{"formula": "Ag₂BaSiF₈", "sg": "P2/m", "xc": "DFT-r2SCAN", "electron effective mass along a direction 9° from the reciprocal axis c* [m_0]": 0.56, "conduction-band effective mass along b [m_0]": 0.57, "electron effective mass at 9° from the a axis [m_0]": 0.69}
{"formula": "PuHCl₅", "sg": "C2/c", "xc": "r2SCAN+rVV10", "effective mass of electrons at an angle of 18° to [101] [m_0]": 4.2, "effective mass of electrons at an angle of 3° to [101̄] [m_0]": 7.2, "conduction-band effective mass along b [m_0]": 14}
{"formula": "KHg(HF2)F4", "sg": "P-1", "xc": "DFT-r2SCAN", "me* along [110] [m_0]": 2.4, "effective mass of electrons at an angle of 21° to [11̄1] [m_0]": 20}
{"formula": "AgCaF₅", "sg": "P1̄", "xc": "DFT-r2SCAN", "me* at 12° from the (010) plane normal [m_0]": 5.7, "electron effective mass at 20° from the a axis [m_0]": 15}